DFT results

| Formula | Symmetry | Case | observed | Theory | Remark | Result |
|---|---|---|---|---|---|---|
| CdI2-type SiS2 | - | +0.5% uniaxial strain along [11-20] | - | HSE06+D3 | - | lowest optical phonon frequency at Γ (imaginary shown as negative) 241.2 cm⁻¹ |
| HfNb2TaC4 | Pmm2 | - | - | optB88-vdW | - | atomic volume 11.7 Å³ per atom |
| V2MoWO10 | P-4, tetragonal | - | - | rVV10 | not the ground state | formation energy from the elements -2.34 eV per atom |
| VW3 | Fm-3m | - | - | MACE-MPA-0 (machine-learned potential) | - | formation energy from the elements -0.09 eV per atom |
| K2Ca2I5Br | P1, triclinic | - | - | DFT (r2SCAN) | - | formation energy from the elements -1.99 eV per atom |
| NbV3Ni8 | Immm, orthorhombic | +1% biaxial strain in the (001) plane, other dimensions held | - | CHGNet 0.3.0 (machine-learned potential) | - | energy relative to the unstrained structure 3.675 meV per atom; avg. in-plane stress (+ = tension) 4.860 GPa |
| Hf2Zr2S3Se5 | P3m1, trigonal | +3% biaxial strain in the (0001) plane | - | DFT (LDA) | - | computed min. direct gap 0.947 eV |
| Tl2Se | P-3m1, trigonal | on the lattice of In2Se | - | HSE03 | - | density of states within about 0.2 eV of the Fermi energy 0.134 states/eV per atom |
| SnSi3 | Imm2, orthorhombic | -0.8% uniaxial strain along [001] | - | r2SCAN+rVV10 | - | computed Eg 0.30 eV |
| TaNb3Rh4In2 | Amm2, orthorhombic | - | - | DFT-PBEsol | - | computed Eg 0.00 eV |
| TiNb2Si6 | C222, orthorhombic | - | - | hybrid DFT (HSE06) | - | computed Eg 0.00 eV |
| ZrHfC2 | R3m, rhombohedral | - | - | DFT (r2SCAN) | - | mass density 7.541 g/cc; average nearest-neighbor distance 2.184 Å; cell length a 3.576 Å; c lattice constant 35.05 Å; Hf-site bond length averaged over the 4 nearest neighbours 2.182 Å |
| HfTiMnNi | P4mm | - | - | MACE-MPA-0 (machine-learned potential) | - | GH 60.29 GPa; E_Hill 159.1 GPa; elastic constant C11 256.8 GPa; elastic constant C12 93.56 GPa; elastic constant C13 105.7 GPa; elastic constant C33 204.1 GPa |
| ZnGeSe2 | R3m | - | - | LDA (VWN) | - | computed Eg 0.92 eV |
| Ti2GaN | R-3m, rhombohedral | +0.75% shear strain between [1-100] and [0001] | - | hybrid DFT (HSE06) | - | computed Eg 0.00 eV |
| Sr4Ta2O9 | P63/m, hexagonal | on the lattice of Ca4Ta2O9 | - | MACE-MPA-0 (machine-learned potential) | - | lowest optical phonon frequency at Γ (imaginary shown as negative) -31.94 cm⁻¹ |
| W2TiSi2C5 | R3m, rhombohedral | +3% uniaxial strain along [0001] | - | DFT-PBEsol | - | atomic volume 11.9 Å³ per atom |
| Ti2MnRu | Fm-3m | - | - | DFT-PBEsol | - | lowest optical phonon frequency at Γ (imaginary shown as negative) 225.0 cm⁻¹ |
| Ca2Pd2Ru2Si3Ge | C2 | - | - | DFT-PBEsol | - | formation energy from the elements -0.77 eV per atom |
| Ba2CuO2Br | R-3m | - | - | DFT-PBEsol | without LO-TO splitting | ω_max(Γ) 644 cm⁻¹ |
| Li3Nb2BiO9 | P-3m1, trigonal | - | - | optB88-vdW | - | atomic volume 13.2 Å³ per atom |
| WAs2 | C2/m, monoclinic | +3% uniaxial strain along [010], other dimensions held | - | DFT (r2SCAN) | - | average nearest-neighbor distance 2.562 Å; minimum distance from W to its nearest neighbors 2.595 Å; maximum distance from W to its first-shell neighbors 3.449 Å |
| BaSrLa2Pt8 | Immm, orthorhombic | - | - | hybrid DFT (HSE06) | - | computed Eg 0.00 eV |
| Ag2InGa | P4/mmm, tetragonal | - | - | hybrid DFT (HSE06) | - | lowest optical phonon frequency at Γ (imaginary shown as negative) 29.32 cm⁻¹ |
| Ti4W | I4/m, tetragonal | - | - | DFT-PBEsol | - | density of states within about 0.2 eV of the Fermi energy 1.592 states/eV per atom; GH 48.36 GPa; E_Hill 129.2 GPa; elastic constant C11 179.0 GPa; elastic constant C12 105.0 GPa; elastic constant C13 96.09 GPa |
| Mg2CdPt3Zn2 | Immm, orthorhombic | - | - | DFT-PBEsol | - | atomic volume 15.3 Å³ per atom |
| Mn2P | P4/nmm, tetragonal | on the lattice of Mn2As | unstrained Mn2P (hexagonal, P-62m): ordered moment = 0.02 μB (for Mn, 4.2 K, Mn I site) | DFT-PBEsol | - | density of states within about 0.2 eV of the Fermi energy 0.599 states/eV per atom; spin polarisation in the vicinity of the Fermi level -37.36 %; largest on-site spin moment 3.018 μB |
| AlNbO4 | Pnc2, orthorhombic | +2.4% uniaxial strain along [100], other dimensions held | - | hybrid DFT (HSE06) | - | average nearest-neighbor distance 1.904 Å; minimum distance from Al to its nearest neighbors 1.873 Å; maximum distance from Al to its first-shell neighbors 1.993 Å |
| Cu2AgAl3O6 | C2/m, monoclinic | - | - | vdW-DF-cx | doubtful: it includes the strain energy of another functional's geometry | formation energy from the elements -2.13 eV per atom |
| CdHg2Te2Se | Cmc21, orthorhombic | - | - | optB88-vdW | - | computed Eg 0.00 eV |
| MgAl2TiO6 | R3 | -1.2% uniaxial strain along [0001] | - | rigid-ion Morse (force field) | - | lowest optical phonon frequency at Γ (imaginary shown as negative) 232.0 cm⁻¹ |
| Li2InAlSe3S | P1 | - | - | vdW-DF2 | - | atomic volume 25.7 Å³ per atom |